Computed values

## complexation equilibrium [Co(H2O)6]²⁺ + CHO2⁻ ⇌ [Co(CHO2)(H2O)5]⁺ + H2O in water, ligand, in any protonation state: formate
ωB97M-V/SMD//B3LYP-D4 with no outer waters results
remark: this method missed its lab check; the method's mean absolute error on like measurements is 8.1 log units
log10 of the association constant at 25 °C: 6.2
ΔG°_rxn(25 °C): -35.5 kJ/mol

## dissociation of an isolated As(O)H molecule into AsO and H⁻ upon capture of a free electron
r2SCAN-D4//ωB97X-D3(BJ) results
remark: not checked against measurements
minimum energy thermochemically required for the reaction at 0 K: 1.76 eV

## one Ag atom on free-standing monolayer 1H-MoS2 with a 21.8° tilt boundary of pentagons and heptagons, with S-S bonds, at the transition state for passing through
r2SCAN+rVV10 results
remark: the path didn't fully converge
perpendicular distance from the mid-plane of the sheet: 0.38 Å
q_Bader(Ag): 0.25 e
local magnetic moment on the Ag atom from Hirshfeld partitioning: 0.13 μB
M_tot: 1 μB
r_min(Ag–S): 2.35 Å
r_min(Ag–Mo): 2.63 Å

## amorphous SiO2 with 4.1 OH/nm², reaction O-H* + AlMe3 → O-AlMe2* + CH4 (AlMe3 = trimethylaluminium) at a full inhibitor layer of (dimethylamino)trimethylsilane (bound by SiMe3(NMe2) + H* → SiC3H9* + C2H7N; 2.8 per nm²), 1.45 nm² cell, gas at 10 Pa
transition-state theory on optB88-vdW//r2SCAN+rVV10 results
remark: not checked against measurements; one patch of a glass that a learned potential made; the slab has a lower form; with estimated vibrations
Arrhenius activation energy referenced to the adsorbed state at 250 °C: 1.11 eV
log10 of the rate constant from the adsorbed state in s⁻¹ at 250 °C: -2.4
log10 kr (reverse reaction, kr in s⁻¹) at 250 °C: -11.9
log10 of the reactive sticking probability at 250 °C: -12.8

## a-SiC:H (42 at.% H, Si40C44H60), reaction Si-Si + HCl → Si-Cl + H-Si of one molecule with one Si-Si bond, at one 2.4 Å bond picked as typical, with the attacked Si bonded to 1 H, 1 C and 2 Si, and the leaving Si to 3 C and 1 Si at angles of 89°, 111° and 119° to the bond
r2SCAN+rVV10 results
remark: not checked against measurements; the glass is a bond-switching model
encounter complex energy relative to the infinitely separated molecule and glass: -0.20 eV

## gaseous Al(CH3)Cl2
ωB97X-D3(BJ) results
electric dipole moment: 2.13 D

## Kr–Tl pair (neutral atoms, isolated), lowest electronic state found, relative to the separate atoms
scalar-relativistic LDA results
remark: not checked against measurements; lacks spin-orbit coupling, which matters here
interatomic potential at 1.1 Å: 166.5 eV
interatomic potential at 1.2 Å: 110.1 eV
interatomic potential at 1.3 Å: 74.17 eV
interatomic potential at 1.4 Å: 50.61 eV
interatomic potential at 1.5 Å: 34.83 eV
interatomic potential at 1.6 Å: 24.12 eV

## rhombohedral YOF, interstitial tantalum (Ta_{i})
HSE results
remark: a lower state may be missing; this method missed its lab check on levels
emission bandwidth at 300 K for hole capture by a center of charge +2: 0.57 eV

## diamond (C), copper at a substitutional site (Cu_{C}), charge -2, spin 1/2, about Cs symmetry, nucleus: Cu with 6 C at 1.78 to 2.49 Å, part of the defect and with the most spin
HSE results
Voronoi atomic spin population ρ: 0.399 electrons
l = 0 projected spin population in the atom's PAW sphere: 0.001 electrons
PAW-sphere p spin population of the atom: 0.061 electrons
d contribution to the site's PAW-sphere spin magnetisation: 0.303 electrons

## NH2 on Mo(111)
optB88-vdW//rev-vdW-DF2 results
remark: the same calculation in rev-vdW-DF2 missed its lab check
ΔEf [NH3(g)/H2(g) reference]: -1.25 eV

## gallium zinc oxide (amorphous, 1 Ga per 1 Zn), O atom (neighbours Ga at 1.80 Å (which has 4 O), Ga at 1.89 Å (5 O), Ga at 1.94 Å (3 O); 3.1 Å from the defect) at an O vacancy holding one H (charge -1; as H on metal; the missing O was bonded to 2 Ga and 2 Zn; nearest metals Ga at 1.5 Å, Ga at 1.6 Å, Zn at 1.9 Å, Zn at 2.4 Å and Zn at 2.9 Å)
HSE06 on r2SCAN geometries results
remark: such values missed their lab check; a learned potential made the glass; metals trap two of the electrons, and in HSE06 such forms are almost never as stable as charge +1
C_Q(¹⁷O): 5.39 MHz
η (EFG): 0.44

## gas-phase reaction Hf(CH3O)3Cp + SiH3OH → Hf(OSiH3)(CH3O)2Cp + CH3OH, second reactant: a molecular model of a lone silanol, in its smallest model; surface modeled: silica
ωB97X-D3(BJ) results
entropy of activation at 298 K and 1 bar (singlet pathway, from separated reactants): -195.7 J/(mol K)
zero-point energy of the singlet transition state relative to the separated reactants: -1.6 kJ/mol

## oxygen interstitial defect in a-In-Ga-O, In/Ga = 1/5, at a site where it rests at charge 0 as a peroxide ion, with O bonded to Ga at 1.95 Å, Ga at 1.98 Å, and O bonded to Ga at 1.92 Å, In at 2.58 Å, Fermi level at the conduction band minimum, against ½O2
HSE results
remark: a learned potential made the glass; not checked against measurements, and a related check on crystals missed; one site in one model
formation energy at charge 0: 1.21 eV
formation energy at charge -2: -1.91 eV

## amorphous indium gallium zinc oxide with an atomic ratio of In:Ga:Zn = 1:3:2, O atom (bonded to 1 Ga and 2 Zn at 1.80 to 2.00 Å), defect-free, quenched sample 4
LAK on r2SCAN geometries results
remark: such values missed their lab check; a learned potential made the glass
C_Q(¹⁷O): 4.83 MHz

## gas-phase dissociation Ta(tBu)F4 → Ta(tBu)F3 + F
r2SCAN-D4//ωB97X-D3(BJ) results
remark: not checked against measurements
bond dissociation energy D_0: 6.17 eV

## (110)-cut slab of alpha-PbO2-type GeO2 (Pbcn) with 5 cationic layers and vacuum on both sides, indexed on a 4.3 × 5.3 × 4.8 Å cell, bare
r2SCAN+rVV10 results
remark: not checked against measurements
effective CN in cation plane 1, numbered from the surface inward and averaged over both faces: 5.4
effective CN in cation plane 2, numbered from the surface inward and averaged over both faces: 5.9
effective CN in cation plane 3, numbered from the surface inward and averaged over both faces: 6.0

## clean ruthenium (0001) surface, reaction Hf(NMe2)4 → C8H23HfN4* + H* (by C-H scission; Hf(NMe2)4 = tetrakis(dimethylamido)hafnium) at a full inhibitor layer of chlorotrimethylsilane (bound by SiMe3Cl → SiC3H8Cl* + ½ H2; 1.9 per nm²), 1.57 nm² cell
r2SCAN+rVV10 results
remark: not checked against measurements; other bonds change too; the inhibitors move aside, over an unknown barrier
energy change of reaction from isolated reactants to adsorbed products: -2.50 eV

## conversion of SiF(OSiH3)3 and NH3 to SiF(NH2)(OSiH3)2 and SiH3(OH) in an aqueous medium, undissociated molecules at 1 mol/L in pure water, no explicit solvent
LC-ωPBE-D3(BJ)/SMD//B3LYP-D4 results
remark: checked against only a few measurements
ΔG at 25 °C: 42.5 kJ/mol

## MoP (P-6m2), free-standing 0.8 nm thick (0001) film, 5 atomic layers, both faces Mo-terminated, with 5.5 F atoms/nm² adsorbed in an ordered layer on the top face, 300 K, current along [1-100]
r²SCAN results
remark: not checked against measurements
ballistic conductance per unit width at E − EF = -0.2 eV: 8.59 G₀/nm
ballistic conductance per unit width at E − EF = -0.1 eV: 7.11 G₀/nm
ballistic conductance per unit width at E − EF = +0.1 eV: 5.63 G₀/nm
ballistic conductance per unit width at E − EF = +0.2 eV: 5.14 G₀/nm

## OH/H-terminated Si(100)-(2×1) (one of each per dimer, all OH on the same side of the dimer row), gain peak (mostly the symmetric C-H stretch of CH3 bonded to Si) in the infrared difference spectrum (after less before, reacting groups only, field normal to the surface, 20 cm-1 line width) of the step O-H* + SiMe3(NMe2) → O-SiMe3* + HNMe2, 1.2 nm² cell
r2SCAN+rVV10 results
remark: not checked against measurements; this method's intensities are noisy on Si and Ge, and weak ones by twofold or more; the product may have lower forms
infrared intensity per cell of a single line as high as the gain peak: 3.7 km/mol

## hydroxylated m-ZrO2(-111) with 4.5 bridging OH/nm², reaction O-H* + MoO2Cl2 → O-MoO2Cl* + HCl at a full inhibitor layer of acetylacetone (enol) (bound by Hacac + OH* → C5H7O2* + H2O; 3.0 per nm²), 1.33 nm² cell
r2SCAN+rVV10 results
remark: not checked against measurements
TS energy relative to separated reactants: 0.28 eV
activation barrier relative to the adsorbed state: 1.15 eV
ΔE‡ shift of the TS level by the inhibitor (inhibited − uninhibited, best site on each): 2.45 eV
energy change of reaction from isolated reactants to adsorbed products: -0.61 eV
reaction energy from the separated reactants to the separated products: -0.06 eV

## ZrO2 (Pca2₁) doped with Te at 6.25% of the cation sublattice, stress-free, one quasi-random Zr30Te2O64 cell, uniform polarization reversal with oxygen crossing the cation planes, through Pbcm
r2SCAN+rVV10 results
transition-state cell volume normalized per cation site: 33.59 Å3
calculated bandgap (at the transition state): 3.65 eV

## Sc3PbB (Pm-3m, No. 221), r2SCAN structure
GGA-PBEsol results
resistivity–mean free path product, constant-λ approximation: 58.3 ×10⁻¹⁶ Ω m²

## InF3(01-12), reaction In* + 3 F* + 3 Ga(NMe2)3(g) → In vacancy + In(NMe2)3(g) + 3 GaF(NMe2)2(g) at a top In atom (originally bonded to 6 F), 1.17 nm² cell
r2SCAN+rVV10 results
remark: this method missed its lab check on which materials etch
net reaction energy per atom removed: 4.68 eV